r2SCAN run on PbZrF6 (110) (Cmme), terminated by 2 F, with F beneath, from the bulk band edges finished: electron affinity = 3.00 eV
r²SCAN+rVV10 run on Ag2CdSnSe3S (111) (Cm), Ag-terminated, with Se beneath, from the bulk band edges finished: electron affinity = 5.29 eV
r2SCAN run on loellingite FeAs2 (101), As-terminated, with Fe beneath, from the bulk band edges finished: electron affinity = 4.52 eV
r²SCAN+U run on CsMnF4 (001) (P4/n), terminated by half a layer of Cs, with Cs beneath, from the bulk band edges finished: electron affinity = 2.88 eV
r2SCAN run on AgBiS2 (10-14) (R-3m), AgBiS2-terminated, with AgBiS2 beneath, from the bulk band edges finished: electron affinity = 3.70 eV
HSE06 run on CuAlTeSe (Cc), (110) surface, ending in Cu over Te, from the bulk band edges finished: electron affinity = 3.30 eV
HSE06 run on C12H12HoNaO12 (110) (C2221), terminated by 2 H (out of H2O), with O (out of H2O) and H beneath, from the bulk band edges (remark: 4f levels left out) finished: electron affinity = 3.22 eV
HSE06 run on YVO4 (I41/amd), (110) surface, ending in 2 O over YV, from the bulk band edges finished: electron affinity = 4.40 eV
r²SCAN+rVV10 run on BaBAsS4 (001) (Pnma), Ba-terminated, with 2 S beneath, from the bulk band edges finished: electron affinity = 2.32 eV
r2SCAN run on CsH3P2O6 (110) (P-1), P-terminated, with CsO beneath, from the bulk band edges finished: electron affinity = -0.09 eV
r²SCAN+rVV10 run on Ca2ScGaTe5 (010) (Cmc21), Te-terminated, with Te beneath, from the bulk band edges finished: electron affinity = 4.61 eV
HSE06 run on SnGe3Te4 (Pmn21), (100) surface, ending in Ge2Te2 over SnGeTe2, from the bulk band edges finished: electron affinity = 3.76 eV